Within rev-vdW-DF2, Sn_5 supported on CH3-passivated Si(111), every top-layer Si atom capped by a single CH3 (prior to any reaction with the substrate) (remark: the same calculation in r2SCAN+rVV10 missed its lab check; may include a change of the surface itself; the flat form isn't level) is found to have an energy of the heaped or upright form less the flat-lying form of -0.93 eV.
gaseous VOF3 (name: trifluorooxovanadium) was studied in binary-encounter-Bethe (BEB) theory on G0W0 levels//ωB97X-D3(BJ) (remark: not checked against measurements), where its total electron-impact ionization cross section at 200 eV equals 7.33 Å², its total electron-impact ionization cross section at 500 eV equals 4.91 Å² and its total electron-impact ionization cross section at 1000 eV equals 3.14 Å².
Hafnium on the indium site (Hf_{In}) in tetragonal Al1 In1 P2 (P-4m2, #115) (atoms exchanged with reservoirs of the pure elements) was studied in HSE06 (remark: a hybrid suits this metal reservoir poorly; not checked against measurements), where its formation energy with Fermi level in mid gap equals -0.16 eV, its most stable charge with Fermi level in mid gap equals 1 e, its formation energy with Fermi level at valence band top (charge +1) equals -1.29 eV and its formation energy with Fermi level at valence band top (charge 0) equals 0.48 eV.
Within PBEsol, the band of the O-H stretch of hydrogen-bonded OH bonded to Si (one mode per cell) at the reacting site before the step O-HfCl(OH)2* + H2O → O-Hf(OH)3* + HCl (earlier: HfCl4 binds at O-H and loses Cl as HCl, then H2O replaces the grafted group's Cl with OH, releasing HCl (twice)) on α-cristobalite SiO2(101) surface with 4.9 single silanol groups per nm² (1.6 nm² surface cell) (remark: not checked against measurements; rough, from few k-points) is found to have an infrared intensity (per cell, summed over both in-plane directions) of 1600 km/mol.
Within r2SCAN ΔSCF on r2SCAN+rVV10 geometries, a C atom (bonded to 3 H and N; one of 2 alike) of intact adsorbed HNMe2 on clean amorphous Al2O3 (coverage 0.90 × 10¹⁴ cm⁻²) (remark: not checked against measurements; one small patch, and a learned potential made the glass) is found to have a core-level C 1s binding-energy shift (relative to C bonded to 3 H and N in gaseous HNMe2) of 0.89 eV, an initial-state part of the C 1s shift (relative to C bonded to 3 H and N in gaseous HNMe2) of 1.86 eV and a final-state (screening) part of the C 1s shift (relative to C bonded to 3 H and N in gaseous HNMe2) of -0.97 eV.
The ligand transfer O* + COCl2 → O-COCl* + Cl*, which hands Cl to a top Hf atom (originally bonded to 6 O) on pristine monoclinic HfO2(-111) (1.31 nm² supercell) was studied in ωB97M-V//r2SCAN+rVV10 (remark: not checked against measurements; a lower path may exist; the saddle may be that of another motion), where its activation barrier (from the adsorbed state) equals 0.19 eV, its transition-state energy (relative to the separated reactants) equals -0.76 eV, its reverse barrier equals 2.33 eV and its overall barrier (largest rise from any state to a later one) equals 0.19 eV.
Carbon on the oxygen site adjacent to gallium on the zirconium site (C_{O}–Ga_{Zr}) in monoclinic zirconia (P21/c, #14) (charge +2, at a 3-fold site of O, C1 symmetry, local vibrational mode: the highest of 2) was studied in RPBE at r2SCAN's lattice (remark: its lab check passed, but had no case like this), where its harmonic wavenumber equals 1182 cm-1.
Cadmium on the gallium site adjacent to germanium on the gallium site (Cd_{Ga}–Ge_{Ga}) in wurtzite gallium nitride (P63mc, #186) (charge +1, spin 1/2, about C1 symmetry, nucleus: Ga with 4 N at 1.93 to 1.95 Å, 1.95 Å from the atom with the most spin, the higher in isotropic coupling's size of 2 such) was studied in PBEsol on HSE06 geometries, where its quadrupole coupling eQVzz/h of ⁶⁹Ga equals 9.35 MHz and its net spin on the atom (in its Voronoi cell) equals -0.001 electrons.
the aqueous cleavage of the Si-N bond of SiCl(OH)2-NHSiH3 (a cluster model of nitride with leftover Cl) by H2F3⁻ (microsolvated by 3 extra waters, 1 mol/L etchant, associative route) was studied in r2SCAN-D4/SMD//B3LYP-D4 (remark: this method missed its lab check), where its Gibbs energy of the reactant complex relative to the separated reactants (25 °C) equals -1.9 kJ/mol, its Gibbs energy of the first transition state relative to the separated reactants (Si-F forms and H transfer, 25 °C) equals 27.4 kJ/mol, its Gibbs energy of the first intermediate relative to the separated reactants (adduct, 25 °C) equals -7.9 kJ/mol, its Gibbs energy of the second transition state relative to the separated reactants (H transfer, 25 °C) equals 1.9 kJ/mol, its Gibbs energy of the second intermediate relative to the separated reactants (adduct, 25 °C) equals -22.4 kJ/mol and its Gibbs energy of the third transition state relative to the separated reactants (Si-N breaks, 25 °C) equals -13.8 kJ/mol.
An O atom (bonded to 1 Ga and 2 Zn; to 1 In, 1 Ga and 2 Zn without the defect; 3.07 Å from the defect) at an O vacancy (charge +2; the missing O was bonded to 2 In and 2 Zn; nearest metals In at 1.8 Å, Zn at 2.0 Å, Zn at 2.3 Å, In at 3.0 Å and Ga at 3.3 Å) in amorphous In-Ga-Zn-O (In:Ga:Zn = 2:3:1) was studied in HSE06 on r2SCAN geometries (remark: such values missed their lab check; a learned potential made the glass), where its quadrupole coupling C_Q of ¹⁷O equals 3.87 MHz.
An O atom (bonded to 2 Al at 1.88 to 1.93 Å and 1 Ge at 1.89 Å; 3.4 Å from the defect's centre; 1.2 Å into the amorphous Al2O3 from the interface) at a Ge dangling bond (backed by three Ge) with N in place of the Ge (charge 0; 1.1 Å into the Ge from the interface) in a stack of Al2O3 on Ge(001) was studied in HSE06 ΔSCF (remark: atoms' shifts narrowly missed their lab check; one small model of the interface), where its core-level O 1s binding-energy shift (relative to the mean line inside the amorphous Al2O3 without the defect) equals -0.44 eV.
Within transition-state theory on r2SCAN+rVV10, Sb_1 on clean InAs(110) (remark: this method missed its lab check on barriers; a lower route may have been missed; the prefactor is assumed, and may be tenfold off) is found to have a rate per path of hopping in the easiest direction (25 °C) of 2e+06 s⁻¹, a rate per path of hopping in the easiest direction (100 °C) of 3.5e+07 s⁻¹, a rate per path of hopping in the easiest direction (250 °C) of 8.9e+08 s⁻¹ and a rate per path of hopping in the easiest direction (400 °C) of 5.4e+09 s⁻¹.
CO adsorbed on Pt(111)-(2×2)-O with 0.25 ML O in fcc hollows (coverage 0.94 per nm², reacted: CO2 (with O from the surface, unbound)) was studied in vdW-DF2 (remark: not checked against measurements; the product may have another structure in this method; other products may be lower), where its reactive adsorption energy from the gas (negative if exothermic) equals -1.86 eV.
An O atom (bonded to 1 Ga and 3 Zn; 3.21 Å from the defect) at an O vacancy (charge 0; the missing O was bonded to 1 Ga and 3 Zn; nearest metals Ga at 1.6 Å, Zn at 1.6 Å, Zn at 2.1 Å, Zn at 2.4 Å and Ga at 3.4 Å) in amorphous In-Ga-Zn-O (In:Ga:Zn = 1:3:6) was studied in HSE06 on r2SCAN geometries (remark: such values missed their lab check; a learned potential made the glass), where its quadrupole coupling C_Q of ¹⁷O equals 2.78 MHz.
A surface Mo atom (bonded to 2 O and 10 Mo, and to C of the adsorbate; 1.1 Å below the adsorbate-free surface's top heavy atom) beside intact adsorbed CF2 on half-monolayer (2×1) phase of O in triply coordinated sites on Mo(110) (coverage 0.89 × 10¹⁴ cm⁻²) was studied in PBEsol ΔSCF on r2SCAN+rVV10 geometries (remark: its lab check passed, but had no case like this), where its core-level Mo 3d5/2 binding energy (from the Fermi level, calibrated to one measured line) equals 228.05 eV and its core-level Mo 3d5/2 binding-energy shift (relative to the substrate's own line) equals 0.15 eV.
Within HSE06, iodine on the sulfur site (I_{S}) in triclinic Ge4 S3 Se1 (P-1, #2) (ordered alloy, Wyckoff position 2i, coordinated by 3 Ge at an average distance of 2.43 Å) (remark: a further charge may be stable; this method missed its lab check) is found to have a highest stable charge of 1 e and a lowest stable charge of 0.00 e.
Within transition-state theory with Eckart tunneling on PW6B95-D3(BJ)//ωB97X-D3(BJ), the gas-phase reaction TaH2Br3 + H2 → TaH3Br2 + HBr (remark: the same calculation in ωB97M-V missed its lab check on rates) is found to have a log10 of the rate constant in cm³ molecule⁻¹ s⁻¹ (100 °C, high-pressure limit) of -31.3, a log10 of the rate constant in cm³ molecule⁻¹ s⁻¹ (200 °C, high-pressure limit) of -27.0, a log10 of the rate constant in cm³ molecule⁻¹ s⁻¹ (300 °C, high-pressure limit) of -24.3 and a log10 of the rate constant in cm³ molecule⁻¹ s⁻¹ (400 °C, high-pressure limit) of -22.3.
An O atom (bonded to 2 Hf at 1.90 to 1.92 Å with an angle of 141°; 2.7 Å from the defect's centre; 0.7 Å into the monoclinic HfO2 from the interface) at an O vacancy (charge 0; 3.4 Å into the monoclinic HfO2 from the interface) in a stack of monoclinic HfO2(001)/amorphous SiO2 stack was studied in r2SCAN ΔSCF on HSE06 geometries (remark: atoms' shifts narrowly missed their lab check; one small model of the interface), where its core-level O 1s binding-energy shift (relative to the mean line inside the monoclinic HfO2 without the defect) equals -0.75 eV.
An O atom (neighbours Zn at 1.87 Å (which has 3 O), Zn at 1.92 Å (4 O), Zn at 1.92 Å (4 O)) in amorphous InGaZnO4 of low density (5.24 g/cm³) (defect-free, quenched sample 8, 1 eV broadening, energy scale calibrated to ZnO's measured peak) was studied in LAK with a full core hole on r2SCAN geometries (remark: such values missed their lab check; a learned potential made the glass), where its onset of the O K-edge absorption (where the cross-section reaches 0.25 Mb) equals 531.06 eV, its centroid of the O K-edge absorption (over 528 to 548 eV) equals 538.17 eV, its peak energy of the O K-edge absorption (1st of 4 peaks) equals 532.4 eV, its peak energy of the O K-edge absorption (2nd of 4 peaks) equals 534.1 eV, its peak energy of the O K-edge absorption (3rd of 4 peaks) equals 539.0 eV and its peak energy of the O K-edge absorption (4th of 4 peaks) equals 544.6 eV.
An O atom (bonded to 4 Zn; 3.55 Å from the defect) at an O vacancy holding two H (charge 0; as two H on metals; the missing O was bonded to 1 Ga and 3 Zn; nearest metals Ga at 1.6 Å, Zn at 2.1 Å, Zn at 2.2 Å, Zn at 3.0 Å and Zn at 3.5 Å) in amorphous gallium zinc oxide with an atomic Ga:Zn ratio of 1:5 was studied in r2SCAN (remark: not checked against measurements; a learned potential made the glass; includes a lasting rearrangement of the glass; with the core hole its sign may differ), where its initial-state O 1s binding-energy shift (relative to its element's mean in the defect-free film) equals -0.48 eV and its initial-state O 1s binding-energy shift (relative to the same atom without the defect) equals 0.06 eV.
the reaction LaCl3(py)(g) + e⁻ → LaCl3⁻(g) + C5H5N(g) (py: pyridine) was studied in PBE0-D3(BJ)//ωB97X-D3(BJ) (remark: not checked against measurements), where its thermochemical threshold energy at 0 K equals -0.08 eV.
a suspended 12-cation-layer-thick TiO2 membrane cut parallel to the (110) plane of anatase (I41/amd) (with 1 adsorbed HF per face in a 25 Å² surface unit cell) was studied in one-shot HSE06 on r2SCAN+rVV10 orbitals and geometries (remark: this method missed its lab check; sensitive to the arrangement of H; the k-mesh can miss a band edge), where its ionisation energy (from the bulk band edge, mean of both faces) equals 9.91 eV.
Within r2SCAN on HSE06 geometries, technetium on the titanium site (Tc_{Ti}) in antiferrodistortive strontium titanate (charge +2, spin 1/2, about C1 symmetry, nucleus: O with 1 Tc at 1.87 Å, 1 Ti at 2.13 Å and 2 Sr at 2.73 to 2.75 Å, 1.87 Å from the atom with the most spin) (remark: some of the distortion may be the host's own; the sign means little, as η is near 1) is found to have a quadrupole coupling eQVzz/h of ¹⁷O of 2.74 MHz.
the protonolysis channel of the gas-phase AlH(CH3)2 + (CH3)3CNH2 reaction leading to Al((CH3)3CNH)(CH3)2 + H2 was studied in transition-state theory with Eckart tunneling on CCSD(T)//ωB97X-D3(BJ) (remark: the same calculation in ωB97M-V missed its lab check on rates), where its log10 of the rate constant in cm³ molecule⁻¹ s⁻¹ (100 °C, high-pressure limit) equals -15.9, its log10 of the rate constant in cm³ molecule⁻¹ s⁻¹ (200 °C, high-pressure limit) equals -15.8, its log10 of the rate constant in cm³ molecule⁻¹ s⁻¹ (300 °C, high-pressure limit) equals -15.7 and its log10 of the rate constant in cm³ molecule⁻¹ s⁻¹ (400 °C, high-pressure limit) equals -15.5.